DFT results

Ni7SnAs2 [I4/mmm] by r2SCAN -> mean Bader charge (Ni) 0.01 e, mean Bader charge (Sn) 0.51 e, mean Bader charge (As) -0.28 e
Ba6Lu2O18W3 [R-3m, no. 166] by r2SCAN -> distance to the next valence band 0.00 eV
Br2ClIr [C2/m, no. 12] by r2SCAN+rVV10 -> nearest neighbours (Ir–Cl) 2.37 Å, nearest neighbours (Ir–Br) 2.48 Å
CuSiY2 [P21/m, no. 11] by r2SCAN -> plasma frequency 2.15 eV, rms Fermi velocity 2.77 ×10⁵ m/s, resistivity times mean free path 32.5 ×10⁻¹⁶ Ω m², lowest plasma frequency 1.95 eV, highest plasma frequency 2.31 eV, resistivity times mean free path along best axis 28.5 ×10⁻¹⁶ Ω m²
Au4BiY [P6/mmm, no. 191] by r2SCAN -> interband ε2 (3 eV) 6.7, interband ε2 (5 eV) 7.7
AlCuIrNb [F-43m, no. 216] by r2SCAN -> bulk modulus 213 GPa
NiPtTe2 [P3m1, no. 156] by r2SCAN+rVV10 -> states at the Fermi level per eV per atom of its element (Ni 3d) 0.54, states at the Fermi level per eV per atom of its element (Pt 5d) 0.51, states at the Fermi level per eV per atom of its element (Te 5s) 0.024, states at the Fermi level per eV per atom of its element (Te 5p) 0.56
PuO(OH) [P21/m] by r2SCAN+U -> magnetic moment 0.0 μB/atom
MoNbZr [Imma, no. 74] by r2SCAN -> mean Bader charge (Zr) 1.27 e, mean Bader charge (Nb) -0.18 e, mean Bader charge (Mo) -1.10 e
OSb2Se2 [C2/m, no. 12] by r2SCAN+rVV10 -> gap slope with pressure -73.3 meV/GPa, computed gap slope with log volume 1.96 eV, computed least direct gap slope with log volume 1.71 eV, hydrostatic bulk modulus 26.8 GPa
YbNi2As2 [I4/mmm] by HSE06 -> computed band gap 0.0 eV
Pd4BiSb [C2/m] by r2SCAN -> states at the Fermi level per eV per atom of its element (Pd 4d) 0.24, states at the Fermi level per eV per atom of its element (Bi 6s) 0.057, states at the Fermi level per eV per atom of its element (Bi 6p) 0.45, states at the Fermi level per eV per atom of its element (Sb 5s) 0.11, states at the Fermi level per eV per atom of its element (Sb 5p) 0.40
Na2SrBr4 [Imma] by r2SCAN+rVV10 shifted to the HSE06 gap -> refractive index at long wavelengths 1.65, electronic permittivity 2.73, refractive index at 589 nm 1.68, birefringence at long wavelengths 0.014, birefringence at 589 nm 0.015, Abbe number 36
CN2Yb [Pnma, no. 62] by r2SCAN -> mean Bader basin volume (Yb) 14.9 Å³, mean Bader basin volume (C) 7.0 Å³, mean Bader basin volume (N) 16.6 Å³
ClH2NdO2 [P21/m, no. 11] by r2SCAN -> bulk over shear modulus 1.95, longitudinal sound speed 4.65 km/s, transverse sound speed 2.57 km/s, mean sound speed 2.86 km/s, Debye temperature 365 K, minimum lattice thermal conductivity 1.0 W/(m K)
ordered Na0.5Li0.5YbF4 [Cmcm, no. 63] by r2SCAN -> mean Bader charge (Na) 0.91 e, mean Bader charge (Li) 0.92 e, mean Bader charge (Yb) 2.36 e, mean Bader charge (F) -0.82 e
C15H13Br2ClN2O3 [P-1, no. 2] by r2SCAN+rVV10 -> computed least direct gap 2.34 eV
Ni2Ti3 [Pmmm, no. 47] by r2SCAN -> volume 14 Å³/atom
La2AuInTe5 [Cmc21] by r2SCAN+rVV10 -> energy above hull 61 meV/atom, cohesive energy 4.18 eV/atom, density 7.09 g/cm³, formation energy with spin-orbit coupling -1.127 eV/atom
Rh7Ir3 [C2/m] by r2SCAN -> computed band gap with spin-orbit coupling 0.00 eV
Ba3C4Ni [C2/m, no. 12] by r2SCAN -> elastic constant (C11) 122 GPa, elastic constant (C12) 17.7 GPa, elastic constant (C13) 43.7 GPa, elastic constant (C22) 73.0 GPa, elastic constant (C23) 25.0 GPa, elastic constant (C33) 67.5 GPa
K3MgO9Pu2 [P-3m1, no. 164] by r2SCAN -> electron density of states mass 3.5 m_e, effective density of conduction states at 300 K 1.6e+20 per cm³, distance to the next conduction band of its spin 0.16 eV, distance to the conduction bottom of the other spin 0.19 eV, hole mass 5.8 m_e, hole density of states mass 3.1 m_e
Bi2SrZr [R-3m, no. 166] by r2SCAN+rVV10 -> reflectance (450 nm) 40 %, reflectance (550 nm) 34 %, reflectance (633 nm) 33 %, reflectance (650 nm) 34 %
AgPdY [I4mm, no. 107] by r2SCAN -> volume 20 Å³/atom
C15Dy12Re5 [P-62m, no. 189] by r2SCAN -> mean Bader charge (Dy) 1.72 e, mean Bader charge (Re) 0.26 e, mean Bader charge (C) -1.47 e
Au4Pd3Pt [I4/mmm, no. 139] by r2SCAN -> mean Bader basin volume (Pd) 15.0 Å³, mean Bader basin volume (Pt) 17.1 Å³, mean Bader basin volume (Au) 16.9 Å³
ordered Hf0.5Zr0.5Nb2 [F-43m, no. 216] by r2SCAN -> plasma frequency 4.40 eV, rms Fermi velocity 2.86 ×10⁵ m/s, resistivity times mean free path 7.97 ×10⁻¹⁶ Ω m², spin polarisation of current -7 %
Ag3Cu2O6Pu [C2/m, no. 12] by r2SCAN+U -> volume 14 Å³/atom
AgInCr4Se8 [F-43m] by r2SCAN -> magnetisation 0.45 T
YMgAg [Pnma] by r2SCAN -> reflectance (450 nm) 53 %, reflectance (550 nm) 64 %, reflectance (633 nm) 70 %, reflectance (650 nm) 70 %
Al3Hf2Ti [P63/mmc, no. 194] by r2SCAN -> colour CIELAB (L*) 77, colour CIELAB (a*) 4, colour CIELAB (b*) -2, colour CIELAB (C*) 4
CaFe4As12 [Im-3] by r2SCAN -> mean Bader charge (Ca) 1.42 e, mean Bader charge (Fe) 0.30 e, mean Bader charge (As) -0.22 e